| Compound | Case | Method | Remark | Adsorption energy before reaction (negative if bound) [eV] | Reaction energy (from the separated reactants to the separated products) [eV] | Reaction energy (from the separated reactants to the adsorbed products, before desorption) [eV] | Desorption energy of the gaseous product [eV] |
|---|---|---|---|---|---|---|---|
| Cl-terminated Si(001)-(2×1) under −1.5% biaxial strain | reaction H2(g) + Cl* → H* + HCl(g) (exchange with a surface group; the two bonds swap partners) at a surface Si atom, 2.29 nm² cell | HSE06-D3(BJ)//r²SCAN+rVV10 | not checked against measurements | -0.05 | 0.73 | 0.56 | 0.17 |